Simulation summary

HSEsol run on La2BeO4 [Pnma, #62] finished: net magnetization = 0.00 μ_B/atom
r2SCAN run on RbWSbO6 [P4_122, #91] finished: bulk modulus B0 = 129 GPa
HSE06 run on YPS [Pnma, #62] finished: net magnetization = 0.00 μ_B/atom
a photodiode's simulation (drift-diffusion, with G0W0's gap and AMSET on r2SCAN's bands) run on LiGaO2 [P4_12_12, #92], wavelength: 193, thickness: 1200, diameter: 40, bias: 3, gap: G0W0, bands: semilocal finished: PD bandwidth = 19.88 GHz, quantum efficiency at a wavelength of 193 nm = 100 %, bandwidth × quantum efficiency = 19.87 GHz, photodiode saturation current density = 2456.3 A/cm²